W(110)-(2×1) with 0.5 ML of O in threefold hollow sites, Cl atom (in Cl3Ti; bonded to Ti) of the adsorbed product of the step TiCl4 → TiCl3* + Cl*, coverage 0.88 per nm² / r2SCAN on r2SCAN+rVV10 geometries (remark: the product may have lower forms) / initial-state Bader charge of Cl (no core hole): -0.57 e / QTAIM charge of Cl in the presence of the core hole, including the hole's charge: 0.03 e / increase in the adsorbate's Bader electron population with the core hole (an overestimate of the charge transfer): 0.74
pristine surface of amorphous Al2O3, Cl atom (in BCl2; bonded to B, and to Al of the surface) of reacted BCl3 (split into BCl2 (on Al and O) and Cl (on Al)), coverage 0.90 per nm² / r2SCAN on r2SCAN+rVV10 geometries (remark: one small patch, and a learned potential made the glass; other products may be lower) / initial-state Bader charge of Cl (no core hole): -0.72 e / QTAIM charge of Cl in the presence of the core hole, including the hole's charge: 0.03 e / increase in the adsorbate's Bader electron population with the core hole (an overestimate of the charge transfer): 0.18
clean (0001) surface of cobalt, Cl atom (in Cl3Si; bonded to Si, and to Co of the surface; one of 2 alike) of the adsorbed product of the step SiCl4 → SiCl3* + Cl*, coverage 1.19 per nm² / r2SCAN on r2SCAN+rVV10 geometries (remark: the product may have lower forms) / initial-state Bader charge of Cl (no core hole): -0.70 e / QTAIM charge of Cl in the presence of the core hole, including the hole's charge: -0.08 e / increase in the adsorbate's Bader electron population with the core hole (an overestimate of the charge transfer): 0.65
clean (111) surface of platinum, Cl atom (bonded to 3 Pt of the surface) of adsorbed atomic Cl, coverage 0.94 per nm² / r2SCAN on r2SCAN+rVV10 geometries / initial-state Bader charge of Cl (no core hole): -0.30 e / QTAIM charge of Cl in the presence of the core hole, including the hole's charge: 0.04 e / increase in the adsorbate's Bader electron population with the core hole (an overestimate of the charge transfer): 0.67